With r2SCAN+rVV10//rev-vdW-DF2, we obtain for RuO(PhEt) adsorbed on Ru(10-11) (PhEt: ethylbenzene) (remark: the same calculation in rev-vdW-DF2 missed its lab check) a formation energy (reference phases: Ru(s), CH$_{4}$(g), H$_{2}$O(g), H$_{2}$(g)) of 5.99 eV. With optB88-vdW//rev-vdW-DF2, we obtain for COOH adsorbed on Mo(110) already carrying 5.3 Cl adatoms per square nanometre (surface cell area 1.12 nm²) (remark: the same calculation in rev-vdW-DF2 missed its lab check on clean surfaces) a formation energy relative to H$_{2}$O(g), CH$_{4}$(g) and H$_{2}$(g) of 0.92 eV and a coverage-induced change in adsorption energy from the clean surface (positive if weaker) of 0.41 eV.